Simulation summary

According to r2SCAN+rVV10, amorphous aluminum silicon yttrium oxide (Si/(Al+Si+Y) = 0.21, Y/(Al+Si+Y) = 0.12) (remark: a learned potential made the glass) has a volumetric mass density of 3.256 g cm⁻³, a modulus of elasticity in tension of 123.393 GPa, an average cation coordination of 4.680, an average bond length d_avg of 1.857 Å and a formation energy per atom of -3.232 eV/atom.
At the r2SCAN+rVV10 level, amorphous Ge-Te-Se (37 at.% Te and 23 at.% Se, balance Ge) (remark: a learned potential made the glass) shows a harmonic specific heat at 500 K of 0.260 J/(g K) and a harmonic specific heat at 600 K of 0.262 J/(g K).
According to r2SCAN+rVV10, amorphous (Hf0.53Zr0.47)O2 (remark: a learned potential made the glass; this method failed its lab check; its conductivities tend to be low) has an Allen-Feldman thermal conductivity at 300 K of 0.897 W/(m K) and a heat diffusivity at 300 K of 0.352 mm²/s.
According to r2SCAN+rVV10, amorphous hafnium scandium silicon oxide (Hf0.76Sc0.14Si0.1O1.93) (remark: a learned potential made the glass) has a volumetric mass density of 8.133 g cm⁻³, a modulus of elasticity in tension of 141.599 GPa, an average cation coordination of 6.132, an average bond length d_avg of 2.075 Å and a formation energy per atom of -3.653 eV/atom.